Computed values

- a free-standing (111) film of 6 cation layers cut from polar orthorhombic (Pca21) Hf0.5Zr0.5O2, polar axis c, Hf and Zr in alternate planes, with 1 × (OH⁻ added on the positive face and H⁺ added on the negative face), doped with 1 Sr for Hf and 1 O vacancy per 45 Å² cell, dopants in the outermost cation layer at the polarization's positive face: r2SCAN+rVV10 (remark: not checked against measurements; includes a lasting rearrangement of the host) average effective coordination number of Sr 6.6, average Sr–ligand distance in the first coordination shell 2.508 Å, average Bader charge on the strontium atoms 1.63 e, minimum distance between Sr and the oxygen vacancy 3.43 Å, average bond vector change in regions remote from the dopants 0.00 Å